Computed values

| compound | space group | method | remark | magnetic moment [μ_B/atom] |
|---|---|---|---|---|
| GaAsH2Cl2 | Pmmn | r²SCAN+D4 | - | 0.00 |
| AuSe6Cl2 | P-1 | rev-vdW-DF2 | - | 0.00 |
| Y3BiO6 | Ia-3 | r²SCAN | - | 0.00 |
| Zn3Ge2Te5 | P3m1 | r²SCAN+rVV10 | - | 0.00 |
| AgInSiS4 | I-4 | r²SCAN | - | 0.00 |
| BaPtH4 | I4/mcm | r²SCAN+rVV10 | - | 0.00 |
| Sr3Ir4Sn4 | I-43m | r²SCAN | - | 0.00 |
| RbDy2CuSe4 | Cmcm | r²SCAN | 4f moments left out | 0.00 |
| LaTc2Ga2C | P4/mmm | r²SCAN | - | 0.00 |
| CaBeB | P-6m2 | r²SCAN+rVV10 | - | 0.00 |
| RbCuBeSe2 | I-4m2 | r²SCAN | - | 0.00 |
| Mn2AgHg | Fm-3m | r²SCAN | - | 0.00 |
| Pd4Ag2P | P4/mmm | PBEsol | - | 0.00 |
| Ba2Au2Tl | P4/mbm | r²SCAN | - | 0.00 |
| Mg4As2Se | R-3m | r²SCAN+rVV10 | - | 0.00 |
| K2Zn2BiP | Pmm2 | r²SCAN+rVV10 | - | 0.00 |